Calculated properties

rMS-RPBEl run on Ba₃ScFe₂O₉ (space group P3̄m1, trigonal) finished: density of states within about 0.4 eV of the Fermi level = 0.190 states/eV per atom, spin polarisation near the Fermi level = 45.35 %, largest spin moment on one atom = 2.901 μB
MACE-MPA-0 (machine-learned potential) run on PtNiCu₆ (space group C2/m, monoclinic), (010) facet, 7.3 Å slab finished: surface energy = 1.53 J/m²
rVV10 run on Nb₃MoS₇Se (space group R3m, rhombohedral) finished: density of states within about 0.4 eV of the Fermi level = 0.580 states/eV per atom
r2SCAN+SOC run on Ta₂NbW₃ (space group Cmmm, orthorhombic), neutral niobium-on-tungsten antisite defect (next to 2 Nb and 6 Ta), supercell of 36 atoms finished: density of states within about 0.4 eV of the Fermi level = 0.761 states/eV per atom
PBEsol run on RuI3 (space group P-31m), neutral I vacancy, 24-atom cell, I-rich (remark: doubtful: it includes the strain energy of another functional's geometry) finished: formation energy = 2.28 eV
TASK run on CsNa₂TaS₄ (space group I4̄2m, tetragonal), substitutional lead impurity at the sodium site, 1 out of 8 finished: net spin moment of the cell = 1 μB, largest spin moment on one atom = 0.195 μB
r2SCAN run on AlBiO₄ (space group Cmmm, orthorhombic) finished: lattice constant a = 6.465 Å, lattice constant b = 6.554 Å, lattice constant c = 3.160 Å
PBEsol+DMFT run on Mn₂FeGaC (space group P4/mmm, tetragonal), neutral iron-on-gallium antisite defect, supercell of 30 atoms finished: largest lasting moment of a d shell in the paramagnet = 2.724 μB, largest instantaneous moment of a d shell = 2.957 μB
PBEsol run on Sr₂NiCu (space group P6₃/mmc, hexagonal), (101̄0) facet, 7.2 Å slab (remark: doubtful) finished: density of states within about 0.2 eV of the Fermi level = 0.784 states/eV per atom
LDA run on Hf₃N₂ (space group R3̄c, rhombohedral) finished: computed band gap = 0.00 eV
GW (G0W0 from r2SCAN) run on Sn₂PtS₆ (space group C2/m, monoclinic) finished: computed band gap = 2.44 eV
r2SCAN run on Ta₃Pt (space group Pm3̄n, cubic) finished: bulk modulus = 241 GPa
AM05 run on Ca₄Sb₂S (space group I4̄2d, tetragonal), neutral calcium vacancy defect, supercell of 28 atoms (remark: doubtful) finished: net spin moment of the cell = 0.143 μB, largest spin moment on one atom = 0.052 μB
r2SCAN+rVV10 run on InS (space group Pnnm, orthorhombic), substitutional iodine impurity at the sulfur site, 1 out of 16 finished: substitution energy = 1.25 eV
PBEsol run on Co2IrCu2Al3 (space group Pmm2) finished: lattice constant a = 2.885 Å, lattice constant b = 4.044 Å, lattice constant c = 8.282 Å, density = 8.905 g/cm³, mean distance to the nearest neighbour = 2.467 Å, mean distance from Ir to its 12 nearest neighbours = 2.638 Å
r2SCAN run on Sc₂AlN₃ (space group Pmmn, orthorhombic), substitutional gallium impurity at the scandium site (site 2 of 2), 1 out of 16 finished: substitution energy = 4.08 eV